At the PBEsol+U level, RuAsO4 (I41md) shows a maximum longitudinal piezoelectric coefficient e_33* of 0.11 C m⁻², a longitudinal d_max of 0.5 pC/N, a largest shear component of the piezoelectric strain tensor of 1.2 pC/N, a magnitude of d_h of 0.1 pC/N, an effective g_33 along the optimum direction of 2.7 mV m/N and a max. coupling kt² of 0.0 %.
According to DFT-r2SCAN, Sr3LaNb3O12 (R3) has a maximum longitudinal piezoelectric coefficient e_33* of 1.11 C m⁻², a longitudinal d_max of 9.5 pC/N, a largest shear component of the piezoelectric strain tensor of 18.7 pC/N, a magnitude of d_h of 2.2 pC/N, an effective g_33 along the optimum direction of 20.2 mV m/N and a max. coupling kt² of 1.2 %.